ilmenite-type ZnSnO3, +3.6% [0001] uniaxial strain | r²SCAN+rVV10 | energy relative to the unstrained cell 8.280 meV/atom | uniaxial stress, positive in tension 6.570 GPa
cubic SrCaAuAs (F-43m, no. 216) | N12-SX | volume 25.7 Å³/atom